{"compound": "hexagonal Al2Ag3Au3", "space_group": "P-62m, hexagonal", "system": "(10-10) surface plane, 12.5 Å thick", "method": "GGA-PBEsol", "work function φ [eV]": 4.68}
{"compound": "V4AuAsN2", "space_group": "P-6m2", "system": "(11-20) surface, 6.0 Å film", "method": "HSE", "work function φ [eV]": 4.25}
{"compound": "monoclinic Au6Pd2Cr", "space_group": "C2/m, monoclinic", "system": "(010) surface plane, 7.9 Å thick", "method": "r²SCAN+rVV10", "remark": "not the ground state", "work function φ [eV]": 4.96}
{"compound": "TiNbAlN", "space_group": "P-6m2", "system": "(11-20) surface, 6.0 Å film", "method": "GAM", "work function φ [eV]": 3.46}
{"compound": "tetragonal SnWV", "space_group": "I4/mmm, tetragonal", "system": "(110) surface plane, 6.7 Å thick", "method": "GGA-PBEsol", "work function φ [eV]": 4.71}
{"compound": "cubic RhCa8", "space_group": "Fm-3m, cubic", "system": "(111) surface plane, 12.7 Å thick", "method": "HSE", "work function φ [eV]": 2.82}
{"compound": "NbVB", "space_group": "I4/mmm", "system": "(100) surface, 6.6 Å film", "method": "r²SCAN+D3(BJ)", "work function φ [eV]": 3.86}
{"compound": "rhombohedral AlGaPdLa", "space_group": "R3m, rhombohedral", "system": "(11-20) surface plane, 4.2 Å thick", "method": "MGGAC", "work function φ [eV]": 3.80}
{"compound": "tetragonal InRuSc", "space_group": "I4mm, tetragonal", "system": "(110) surface plane, 11.8 Å thick", "method": "r²SCAN+D3(BJ)", "work function φ [eV]": 4.17}
{"compound": "SnPd5Te2", "system": "free-standing 2D crystal", "method": "HSE", "work function φ [eV]": 4.62}
{"compound": "rhombohedral ZnAu4", "space_group": "R-3m, rhombohedral", "system": "(10-11) surface plane, 10.0 Å thick", "method": "HSE12s", "work function φ [eV]": 4.72}
{"compound": "tetragonal OsBeSi", "space_group": "I4mm, tetragonal", "system": "(110) surface plane, 10.5 Å thick", "method": "GGA-PBEsol", "work function φ [eV]": 4.68}
{"compound": "cubic gadolinium bismuthide", "space_group": "Fm-3m, cubic", "system": "(001) surface plane, 15.7 Å thick", "method": "GGA-PBEsol", "work function φ [eV]": 4.01}
{"compound": "MgIn2Ga", "space_group": "I-4m2", "system": "(110) surface, 8.8 Å film", "method": "GGA-PBEsol", "work function φ [eV]": 4.09}
{"compound": "Ta5W3", "space_group": "P4/mmm", "system": "(110) surface, 11.4 Å film", "method": "r²SCAN", "work function φ [eV]": 4.85}
{"compound": "Rh4NiIn5", "space_group": "P4/mmm", "system": "(110) surface, 4.4 Å film", "method": "HSEsol", "work function φ [eV]": 4.54}